DFT results

1. HfPd2Pt (#63): r2SCAN unscreened free-carrier plasma energy ħω_p 3.34 eV, lowest bare plasma energy over all polarisations 2.76 eV, position of the lowest plasmon resonance 23.55 eV, solar absorptance of an opaque sample 46 %, visible light transmittance of a 10 nm film 15 %, spectral width of the hyperbolic regime 0.00 eV
2. Mg5Ag2Ga5 (C2/m): r2SCAN unscreened free-carrier plasma energy ħω_p 6.28 eV, lowest bare plasma energy over all polarisations 5.69 eV, position of the lowest plasmon resonance 12.33 eV, plasmonic FOM (−Re ε/Im ε) at 633 nm 0.54, solar absorptance of an opaque sample 24 %, visible light transmittance of a 10 nm film 15 %
3. Mg2Rh4Zn3 (#12): r2SCAN unscreened free-carrier plasma energy ħω_p 4.11 eV, lowest bare plasma energy over all polarisations 3.56 eV, position of the lowest plasmon resonance 14.88 eV, plasmonic FOM (−Re ε/Im ε) at 633 nm 0.50, solar absorptance of an opaque sample 37 %, visible light transmittance of a 10 nm film 28 %
4. InGeTe3 (#11): r2SCAN+rVV10 unscreened free-carrier plasma energy ħω_p 2.29 eV, lowest bare plasma energy over all polarisations 1.54 eV, position of the lowest plasmon resonance 15.58 eV, solar absorptance of an opaque sample 55 %, visible light transmittance of a 10 nm film 28 %, spectral width of the hyperbolic regime 0.00 eV
5. LaPd2 (#191): r2SCAN unscreened free-carrier plasma energy ħω_p 4.03 eV, lowest bare plasma energy over all polarisations 3.40 eV, position of the lowest plasmon resonance 9.36 eV, solar absorptance of an opaque sample 50 %, visible light transmittance of a 10 nm film 18 %, spectral width of the hyperbolic regime 0.00 eV
6. Sc2SbN (#129): r2SCAN unscreened free-carrier plasma energy ħω_p 1.61 eV, lowest bare plasma energy over all polarisations 1.54 eV, position of the lowest plasmon resonance 14.87 eV, solar absorptance of an opaque sample 59 %, visible light transmittance of a 10 nm film 34 %, spectral width of the hyperbolic regime 0.00 eV
7. Sr2LaAg3 (Cmmm): r2SCAN unscreened free-carrier plasma energy ħω_p 3.52 eV, lowest bare plasma energy over all polarisations 3.12 eV, position of the lowest plasmon resonance 10.50 eV, plasmonic FOM (−Re ε/Im ε) at 633 nm 0.35, solar absorptance of an opaque sample 41 %, visible light transmittance of a 10 nm film 48 %
8. Zr2NiRh (#11): r2SCAN unscreened free-carrier plasma energy ħω_p 3.97 eV, lowest bare plasma energy over all polarisations 3.59 eV, position of the lowest plasmon resonance 13.21 eV, plasmonic FOM (−Re ε/Im ε) at 633 nm 0.07, solar absorptance of an opaque sample 41 %, visible light transmittance of a 10 nm film 22 %
9. Mg3Au3Ga2 (C2/m): r2SCAN unscreened free-carrier plasma energy ħω_p 7.30 eV, lowest bare plasma energy over all polarisations 7.06 eV, position of the lowest plasmon resonance 10.58 eV, plasmonic FOM (−Re ε/Im ε) at 633 nm 1.4, solar absorptance of an opaque sample 17 %, visible light transmittance of a 10 nm film 19 %
10. Y8Bi3AsTe4 (R-3m): r2SCAN+rVV10 unscreened free-carrier plasma energy ħω_p 3.64 eV, lowest bare plasma energy over all polarisations 3.59 eV, position of the lowest plasmon resonance 15.57 eV, solar absorptance of an opaque sample 61 %, visible light transmittance of a 10 nm film 49 %, spectral width of the hyperbolic regime 0.00 eV
11. CuAu2Zn6 (#71): r2SCAN unscreened free-carrier plasma energy ħω_p 7.71 eV, lowest bare plasma energy over all polarisations 6.96 eV, position of the lowest plasmon resonance 10.70 eV, plasmonic FOM (−Re ε/Im ε) at 633 nm 1.7, solar absorptance of an opaque sample 19 %, visible light transmittance of a 10 nm film 30 %
12. MgSi (#11): r2SCAN unscreened free-carrier plasma energy ħω_p 3.14 eV, lowest bare plasma energy over all polarisations 2.26 eV, position of the lowest plasmon resonance 14.93 eV, solar absorptance of an opaque sample 48 %, visible light transmittance of a 10 nm film 17 %, spectral width of the hyperbolic regime 0.03 eV
13. tetragonal Zr2Cu: r2SCAN unscreened free-carrier plasma energy ħω_p 3.89 eV, lowest bare plasma energy over all polarisations 3.49 eV, position of the lowest plasmon resonance 15.58 eV, plasmonic FOM (−Re ε/Im ε) at 633 nm 0.00, solar absorptance of an opaque sample 39 %, visible light transmittance of a 10 nm film 18 %
14. UCuP2 (#139): r2SCAN unscreened free-carrier plasma energy ħω_p 3.24 eV, lowest bare plasma energy over all polarisations 1.34 eV, position of the lowest plasmon resonance 18.01 eV, solar absorptance of an opaque sample 49 %, visible light transmittance of a 10 nm film 22 %, spectral width of the hyperbolic regime 0.00 eV
15. BaCa6Mg6 (Immm): r2SCAN unscreened free-carrier plasma energy ħω_p 3.48 eV, lowest bare plasma energy over all polarisations 3.21 eV, position of the lowest plasmon resonance 9.16 eV, plasmonic FOM (−Re ε/Im ε) at 633 nm 1.9, solar absorptance of an opaque sample 23 %, visible light transmittance of a 10 nm film 55 %
16. Hf2Pt9Zn (#123): r2SCAN unscreened free-carrier plasma energy ħω_p 3.52 eV, lowest bare plasma energy over all polarisations 3.35 eV, solar absorptance of an opaque sample 43 %, visible light transmittance of a 10 nm film 10 %, spectral width of the hyperbolic regime 0.00 eV, ⟨ε2^inter⟩ (800–2500 nm) 25